Ca16OsSi7O32 (Cm) / DFT (r2SCAN) / shear modulus G: 49 GPa / elastic modulus (E): 125 GPa
In5P3Te3 (No. 7) / r2SCAN+rVV10 / compression modulus: 45 GPa
NiCu2 (P-3m1) / r2SCAN+rVV10, for its lowest face / surface energy: 1.97 J/m2 / workfunction ϕ: 5.04 eV
Li2FeAlO4 (No. 20) / r2SCAN+U / site magnetic moment (max.): 3.80 Bohr magnetons / μ_0M: 0.00 T / lowest energy among non-FM spin configurations, referenced to FM: -5 meV per magnetic atom
Ca3EuO4 (No. 166) / r2SCAN+rVV10 / compression modulus: 116 GPa
RbBiTe2 (No. 166) / hybrid DFT (HSE06) / calculated electronic band gap: 1.60 eV
Sc3Hf5N8 (No. 166), dilute Pb impurity / DFT (r2SCAN) / Pb solution energy E_sol: 5.15 eV / Pb dissolution enthalpy under solute-saturated conditions: 5.15 eV / change in supercell volume due to one Pb atom: 12.3 Å3
BaZn12(1 1 0) surface (No. 139) / DFT (r2SCAN) (remark: on the BaZn2 side of (110), with the saddle 0.06 eV below the gas) / kinetic barrier to dissociative adsorption of H2O gas with the r2SCAN meta-GGA: 0.00 eV